DFT results

We ran RPBE//rev-vdW-DF2 on the reaction 2 Ni(iPr-amd)2(g) + 7 Al(CH3)3(g) → Ni2Al3(s) + 4 Al(iPr-amd)(CH3)2(g) + 13/3 CH3CCH(g) + 65/6 H2(g) (iPr-amd: N,N'-diisopropylacetamidinate) (remark: this method missed its lab check, putting depositions too far uphill) and found that its electronic contribution to the reaction energy is 1.15 eV, its Gibbs reaction energy at 200 °C, all gases at 1 bar each is -5.39 eV, its Gibbs reaction energy at 300 °C, all gases at 1 bar each is -6.39 eV and its Gibbs reaction energy at 400 °C, all gases at 1 bar each is -7.41 eV. We ran RPBE//rev-vdW-DF2 on the reaction Ru(Me-amd)2(CO)2(g) + 4 H2O(g) → Ru(s) + 4 HCN(g) + 6 CO(g) + 11 H2(g) (Me-amd: N,N'-dimethylacetamidinate) (remark: this method missed its lab check, putting depositions too far uphill) and found that its electronic contribution to the reaction energy is 13.87 eV, its Gibbs reaction energy at 200 °C, all gases at 1 bar each is 0.72 eV, its Gibbs reaction energy at 300 °C, all gases at 1 bar each is -1.43 eV and its Gibbs reaction energy at 400 °C, all gases at 1 bar each is -3.60 eV. When the reaction Cu(hfac)(vtms)(g) + 11/2 H2O2(g) → Cu(s) + vtms(g) + 5 CO2(g) + 3 H2O(g) + 6 HF(g) (hfac: hexafluoroacetylacetonate, vtms: vinyltrimethylsilane, SiC5H12) is calculated with RPBE//rev-vdW-DF2 (remark: this method missed its lab check, putting depositions too far uphill), the electronic contribution to the reaction energy is -20.55 eV, the Gibbs reaction energy at 200 °C, all gases at 1 bar each is -26.74 eV, the Gibbs reaction energy at 300 °C, all gases at 1 bar each is -27.94 eV and the Gibbs reaction energy at 400 °C, all gases at 1 bar each is -29.14 eV. We ran r2SCAN+rVV10//rev-vdW-DF2 on the overall reaction Mo(CH2CHCHCH2)3 (g) + 3H2 (g) → Mo (s) + 6C2H4 (g) (remark: this method missed its lab check, putting depositions too far uphill) and found that its electronic contribution to the reaction energy is 0.22 eV, its Gibbs reaction energy at 200 °C, all gases at 1 bar each is -1.79 eV, its Gibbs reaction energy at 300 °C, all gases at 1 bar each is -2.26 eV and its Gibbs reaction energy at 400 °C, all gases at 1 bar each is -2.71 eV.